Ta$_{6}$MnAl$_{6}$ (#166); DFT (PBEsol) (remark: not the ground state); electronic DOS in a window of about ±0.4 eV centered on the Fermi energy: 0.673 states/eV per atom; degree of spin polarisation around E$_{F}$: -7.76 %; maximum spin magnetic moment on a single atom: 1.849 μ_B
RhPd$_{3}$ (#221); DFT-LDA; electronic DOS in a window of about ±0.4 eV centered on the Fermi energy: 1.700 states/eV per atom
ZrAuZn2 (Cmcm); r²SCAN+rVV10+SOC; electronic DOS in a window of about ±0.4 eV centered on the Fermi energy: 0.435 states/eV per atom
Pt3PdNi4 (P4mm), Cu substituting for Ni (site 2 of 4), 6.25% Cu; r2SCAN meta-GGA; electronic DOS in a window of about ±0.4 eV centered on the Fermi energy: 1.025 states/eV per atom; degree of spin polarisation around E$_{F}$: -55.05 %; total spin moment per cell: 18.23 μ_B; maximum spin magnetic moment on a single atom: 1.027 μ_B
La$_{6}$Rh$_{2}$CoAu (#146); HISS; electronic DOS in a window of about ±0.4 eV centered on the Fermi energy: 0.648 states/eV per atom
RbAgBr$_{3}$ (#87), neutral Rb vacancy (VRb), periodic cell with 30 atoms; r2SCAN meta-GGA; electronic DOS in a window of about ±0.4 eV centered on the Fermi energy: 0.341 states/eV per atom
BaGe3 (I4/mmm), neutral C interstitial, 32-atom cell; HSE06 hybrid DFT; electronic DOS in a window of about ±0.4 eV centered on the Fermi energy: 0.301 states/eV per atom
Cu$_{3}$Sn (#194), Mo at the Sn position (MoSn), 1-in-6 replacement; r2SCAN meta-GGA; electronic DOS in a window of about ±0.4 eV centered on the Fermi energy: 0.375 states/eV per atom